optB88-vdW//rev-vdW-DF2 predicts that HCOOH* dissociation to COOH* and H* on Ir(111) with 1.9 preadsorbed methylcyclopentadienyl groups per nm² (surface cell area 1.61 nm²) (remark: the same calculation in rev-vdW-DF2 missed its lab check on clean surfaces' barriers) has a forward barrier Ea,fwd, referenced to the adsorbed reactant of 0.42 eV and an ETS − E(separately adsorbed products) of 1.17 eV.
optB88-vdW//rev-vdW-DF2 predicts that the reaction CH3OH* → CH3* + OH* on Mo(110) precovered with 1.7 PhEt per nm² (1.75 nm² cell, PhEt: ethylbenzene) (remark: the same calculation in rev-vdW-DF2 missed its lab check on clean surfaces' barriers; the search may have missed a lower arrangement of the layer) has a forward barrier Ea,fwd, referenced to the adsorbed reactant of 0.98 eV, an ETS − E(separately adsorbed products) of 2.87 eV and an Ea,app (from the gas-phase reactant) of 0.31 eV.
optB88-vdW//rev-vdW-DF2 predicts that the reaction Ru(C6H6)(tmm)* → Ru(C6H6)* + tmm* on Ru(0001) precovered with 7.5 NH per nm² (1.59 nm² cell, tmm: trimethylenemethane) (remark: the same calculation in rev-vdW-DF2 missed its lab check on clean surfaces' barriers; the layer has a lower arrangement that the search missed; the barrier may be too high, as the path starts above the reactants' lowest state) has a forward barrier Ea,fwd, referenced to the adsorbed reactant of 2.14 eV and an Ea,app (from the gas-phase reactant) of 1.35 eV.
optB88-vdW//rev-vdW-DF2 gives the loss of CO from adsorbed Rh(acac)(CO)2, giving Rh(acac)(CO)* and CO*, on Rh(100) (acac: acetylacetonate) (remark: the same calculation in rev-vdW-DF2 missed its lab check) a forward barrier Ea,fwd, referenced to the adsorbed reactant of 0.22 eV and an Ea,app (from the gas-phase reactant) of -3.78 eV.